ScHf3N4 [Cmmm], spin-orbit: if heavy by the bands' velocities (r2SCAN, with PBEsol's spin-orbit correction) → plasma energy in r2SCAN, with any correction for spin-orbit coupling 7.41 eV
rock-salt TlBr [Fm-3m] by DD-r2SCANH with spin-orbit coupling → calculated band gap 3.3 eV [measured: TlBr (CsCl type, Pm-3m): band gap 2.68 eV (indirect)]
CaMnB4 [Pbam], (121) surface by r²SCAN → surface energy 2.2 J/m2
rhombohedral HgO₂Zn [R-3m] by r²SCAN → magnetic moment 0.0 μB/atom
tetragonal BiO₂ [P4₂/mnm] by r²SCAN → formation energy -1.0 eV/atom
tetragonal O₃RbTe [I4mm], gap: G0W0 by G0W0 from r2SCAN → calculated least direct gap by G0W0, before the exciton 3.00 eV
orthorhombic Ga₄N₄OZn [Cmc2₁], temperature: 300 by r²SCAN → share of the heat-carrying phonons' scattering that is by four-phonon collisions at 300 K by the Boltzmann equation in r2SCAN 7.1 %, free path beyond which half of the heat is carried at 300 K by the Boltzmann equation in r2SCAN 186.6 nm
monoclinic FeGeO₃ [P2/m] by r2SCAN+U → largest atomic moment 3.44 μB, magnetisation 0.00 T, lead of parallel spins over the best other order -6.6 meV per magnetic atom
tetragonal As₄Cd [P4₁2₁2] by r2SCAN+rVV10 → magnetic moment 0.0 μB/atom
LaNiGa2 [Cmcm] by r²SCAN → phonon-limited resistivity at 300 K along the best direction 43.88 μΩ cm, ratio of the highest to the lowest resistivity by direction 3.00, phonon-limited resistivity at 77 K by Ziman's formula in r2SCAN 13.34 μΩ cm, rise of the phonon-limited resistivity with temperature at 300 K in r2SCAN 0.347 % per K, Drude lifetime of the electrons at 300 K in r2SCAN 5.1 fs, plasma energy in r2SCAN 3.82 eV
orthorhombic InMgSbSe [Pmn2₁], (010) surface plane by r2SCAN+rVV10 → surface energy 0.5 J/m2
ReIrGeSi2 [Pbcn] by HSE → calculated band gap 0.8 eV
trigonal As₈Cl₈FGa₈Ge₂H₉ [P3m1] by r²SCAN → calculated Kane energy of the transition across the least direct gap 0.01 eV
trigonal As₂Cd₂LaLi₂Sb₂Sc [P-3m1] by GGA-PBEsol → volume 24 Å³/atom
cubic CTa₃Zn₃ [Fd-3m] by r²SCAN → volume 14 Å³/atom
rhombohedral Mg₁₃S₆Se₇ [R-3m] by Boltzmann equation in the hybrid HSE06 → mean width of the phonons, as a share of their frequency, in HSE06 at 300 K 2.6 %, mean lattice thermal conductivity in HSE06 at 300 K 4.14 W/(m K)
orthorhombic C₇MoSc₅Tc [Amm2] by r²SCAN → logarithmic mean energy of the phonons that couple in r2SCAN 35.7 meV, product of λ and the phonons' mean square energy in r2SCAN 665 meV²
rhombohedral AsInSiSn [R3m], (01-12) surface plane by r2SCAN+rVV10 (remark: may be polar) → surface energy 1.0 J/m2
hexagonal Hg₃O₁₂SrTi₄ [P6₃/mcm] by r²SCAN → density 6.44 g/cm³, energy above competing phases 80 meV/atom, cohesive energy 5.20 eV/atom
ScZr2C3 [Immm] by r²SCAN → bulk modulus 204 GPa
tetragonal HgTe₄Zn₃ [I-42m] by r2SCAN+rVV10 → bulk modulus 50 GPa
orthorhombic NbO₄V [P2₁2₁2] by r2SCANh → magnetic moment 0.0 μB/atom
orthorhombic InSn₄Sr [Immm], (100) surface plane by r²SCAN → work function 3.8 eV
Sr2TiVO6 [I4/mmm] by HSE06, on the structure from r2SCAN+U → electronic permittivity 5.37